Formula  Space group  System  lab value  Theory  Remark  Result
PtPd4Zn5  P4/mmm  -  -  DFT (LDA)  -  density of electronic states g(E) within roughly 0.2 eV on either side of the Fermi level 0.329 states/eV per atom
SrP6  Pm-3m  -  -  optB88-vdW  -  density of electronic states g(E) within roughly 0.2 eV on either side of the Fermi level 0.411 states/eV per atom
Cu7Cd  Fm-3m  on the lattice of Cu7In  -  DFT (LDA)  -  density of electronic states g(E) within roughly 0.2 eV on either side of the Fermi level 0.303 states/eV per atom
Pb3Te4  R-3m  -  -  DFT (LDA)  -  density of electronic states g(E) within roughly 0.2 eV on either side of the Fermi level 0.689 states/eV per atom
Sc₃RuIr₂In₃  No. 189  -  -  MS-PBEl  doubtful  density of electronic states g(E) within roughly 0.2 eV on either side of the Fermi level 0.806 states/eV per atom
MnFeGe  No. 59  +2.4% biaxial strain in the (001) plane, other dimensions held  -  optB88-vdW  -  density of electronic states g(E) within roughly 0.2 eV on either side of the Fermi level 0.586 states/eV per atom; near-EF spin polarization -45.01 %; maximum site-projected spin moment 2.893 μ_B
RuRh₄Ni₅  No. 156  +1.5% biaxial strain in the (0001) plane  -  DFT-PBEsol  -  density of electronic states g(E) within roughly 0.2 eV on either side of the Fermi level 1.694 states/eV per atom; near-EF spin polarization -33.82 %; maximum site-projected spin moment 0.788 μ_B; E(ε) − E(0) 7.507 meV per atom; average in-plane stress (tensile positive) 6.298 GPa
NiCu₅  No. 10  -  -  TM  -  density of electronic states g(E) within roughly 0.2 eV on either side of the Fermi level 0.424 states/eV per atom
MoPt3  R-3m  -  -  DFT-HSE06  -  density of electronic states g(E) within roughly 0.2 eV on either side of the Fermi level 0.584 states/eV per atom; Fermi-surface average of vF 7.034 10⁵ m/s
Fe₄C₂AsSe  No. 187  -  -  DFT-r2SCAN  -  density of electronic states g(E) within roughly 0.2 eV on either side of the Fermi level 0.559 states/eV per atom; near-EF spin polarization -33.76 %; maximum site-projected spin moment 2.456 μ_B
GeRhF6  R-3  -  -  BEEF-vdW  -  density of electronic states g(E) within roughly 0.2 eV on either side of the Fermi level 0.467 states/eV per atom; near-EF spin polarization 100 %; maximum site-projected spin moment 0.834 μ_B
La₂Ni₂In  No. 127  +1.2% biaxial strain in the (100) plane  -  DFT-r2SCAN  -  density of electronic states g(E) within roughly 0.2 eV on either side of the Fermi level 0.687 states/eV per atom; E(ε) − E(0) 1.614 meV per atom; average in-plane stress (tensile positive) 1.027 GPa
TiMoCN  P4/mmm  -  -  WC  -  density of electronic states g(E) within roughly 0.2 eV on either side of the Fermi level 0.527 states/eV per atom; Fermi-surface average of vF 5.951 10⁵ m/s
rock-salt GaTe  Fm-3m  +0.5% uniaxial strain along [110]  -  DFT-r2SCAN  -  density of electronic states g(E) within roughly 0.2 eV on either side of the Fermi level 0.394 states/eV per atom; Fermi-surface average of vF 11.43 10⁵ m/s; E(ε) − E(0) 0.076 meV per atom; uniaxial stress σ (positive in tension) 0.262 GPa
Si₃Se₄  No. 12  -  -  DFT (LDA)  -  density of electronic states g(E) within roughly 0.2 eV on either side of the Fermi level 0.309 states/eV per atom
Hg₂PoTe  No. 123  +3% uniaxial strain along [110], other dimensions held  -  DFT (LDA)  -  density of electronic states g(E) within roughly 0.2 eV on either side of the Fermi level 0.583 states/eV per atom; Fermi-surface average of vF 7.499 10⁵ m/s; uniaxial stress σ (positive in tension) 3.364 GPa
Rh3PtCu4  P2/m  at 4 GPa  -  DFT-PBEsol  -  density of electronic states g(E) within roughly 0.2 eV on either side of the Fermi level 0.868 states/eV per atom
CdZr2Mo  P4/mmm  -  -  AM05  -  density of electronic states g(E) within roughly 0.2 eV on either side of the Fermi level 0.872 states/eV per atom
PbMoF₆  No. 225  -  -  OFR2  -  density of electronic states g(E) within roughly 0.2 eV on either side of the Fermi level 1.007 states/eV per atom; near-EF spin polarization 100 %; maximum site-projected spin moment 1.702 μ_B
ScZrP₂  No. 166  +1.2% uniaxial strain along [0001]  -  DFT-PBEsol  -  density of electronic states g(E) within roughly 0.2 eV on either side of the Fermi level 0.385 states/eV per atom; Fermi-surface average of vF 6.177 10⁵ m/s; E(ε) − E(0) 0.993 meV per atom; uniaxial stress σ (positive in tension) 1.584 GPa
La₃SnN₂  No. 139  -  -  DFT-PBEsol  -  density of electronic states g(E) within roughly 0.2 eV on either side of the Fermi level 0.586 states/eV per atom
SrRuO₃  No. 186  -  -  DFT (LDA)  -  density of electronic states g(E) within roughly 0.2 eV on either side of the Fermi level 0.667 states/eV per atom
Pt₂AgCu₂  No. 107  on the lattice of Co2AgCu2  -  DFT-r2SCAN  -  density of electronic states g(E) within roughly 0.2 eV on either side of the Fermi level 0.581 states/eV per atom
Zr₂CoSi₂  No. 12  +1.5% uniaxial strain along [001]  -  DFT-r2SCAN  -  density of electronic states g(E) within roughly 0.2 eV on either side of the Fermi level 0.673 states/eV per atom; E(ε) − E(0) 2.715 meV per atom; uniaxial stress σ (positive in tension) 3.674 GPa
Co₃Ag₂Cu  No. 12  -  -  vdW-DF-cx  -  density of electronic states g(E) within roughly 0.2 eV on either side of the Fermi level 0.905 states/eV per atom; near-EF spin polarization -64.46 %; maximum site-projected spin moment 1.662 μ_B
MnTe  No. 194  +1% biaxial strain in the (0001) plane  -  DFT-PBEsol  doubtful  density of electronic states g(E) within roughly 0.2 eV on either side of the Fermi level 0.383 states/eV per atom
MnAl  P4/mmm  -2.25% uniaxial strain along [001], other dimensions held  unstrained MnAl (τ, P4/mmm): ordered moment = 1.94 μB (for Mn)  MS-PBEl  -  density of electronic states g(E) within roughly 0.2 eV on either side of the Fermi level 0.477 states/eV per atom; Fermi-surface average of vF 5.107 10⁵ m/s; near-EF spin polarization -40.17 %; maximum site-projected spin moment 2.515 μ_B; E(ε) − E(0) 4.950 meV per atom; uniaxial stress σ (positive in tension) -4.314 GPa
MoB  I41/amd  +2% uniaxial strain along [001]  -  DFT-r2SCAN  -  density of electronic states g(E) within roughly 0.2 eV on either side of the Fermi level 0.322 states/eV per atom; E(ε) − E(0) 5.944 meV per atom; uniaxial stress σ (positive in tension) 9.138 GPa
Sr₂In₆Ge  No. 164  -  -  DFT-PBEsol  -  density of electronic states g(E) within roughly 0.2 eV on either side of the Fermi level 0.473 states/eV per atom; arithmetic mean of the Voigt and Reuss shear moduli 18.26 GPa; E_VRH 48.05 GPa; C11 68.49 GPa; C12 30.51 GPa; C13 32.74 GPa
Ca5PdCd4  P4/mmm  -  -  DFT-r2SCAN  doubtful: the k-mesh, or the interpolation on it, may be too coarse  density of electronic states g(E) within roughly 0.2 eV on either side of the Fermi level 0.645 states/eV per atom
Ba₂CoOsO₆  No. 225  -  -  DFT (LDA)  -  density of electronic states g(E) within roughly 0.2 eV on either side of the Fermi level 0.829 states/eV per atom; near-EF spin polarization 21.25 %; maximum site-projected spin moment 2.547 μ_B
Pd₆IrPt  No. 123  -  -  DFT (LDA)  -  density of electronic states g(E) within roughly 0.2 eV on either side of the Fermi level 1.751 states/eV per atom